| Crystal | Space group | System | Method | Remark | Result | observed |
|---|---|---|---|---|---|---|
| hercynite (FeAl₂O₄) | - | (100) surface | DFT-r2SCAN | may be polar | surface energy 1.5 J/m² | - |
| C1 Sc2 Se1 | P6₃/mmc, hexagonal | - | DFT-HSE06 | - | calculated band gap 0.0 eV | - |
| Ge1 Mn1 Zr1 | P-62m, hexagonal | - | DFT-r2SCAN | - | surface energy of the lowest termination of the easiest face 1.68 J/m²; work function of the lowest termination of the easiest face 4.33 eV | - |
| Ta3Al | Pm-3n | - | DFT-r2SCAN | - | formation energy -0.2 eV per atom | Ta3Al (phase not stated): formation enthalpy = -37.2 kJ/mol (298 K, Knudsen effusion mass spectrometry) |